First-principles data

the (111)-plane intrinsic stacking fault in a random Cd0.5Zn0.5Te solid solution with the zinc blende structure (before any segregation) was studied in r2SCAN (remark: this method missed its lab check), where its γSF equals 13.5 mJ/m². Within r2SCAN, the antiphase boundary with (110) as its boundary plane in cubic CuPd (space group #221) (shift vector 1/2[1-11], laterally offset from the ideal fault structure) (remark: this method missed its lab check) is found to have a fault energy per unit area of 152 mJ/m². The intrinsic I2 fault on the (0001) plane in hexagonal hafnium (Hf) (space group #194) was studied in LDA on r²SCAN geometries (remark: not checked against measurements), where its fault energy per unit area equals 336 mJ/m². Within HSE06 on r²SCAN geometries, the I2 stacking fault on (0001) in ZnO (space group P63mc) (under 2% compressive biaxial strain in the plane) (remark: not checked against measurements) is found to have a fault energy per unit area of 58.3 mJ/m².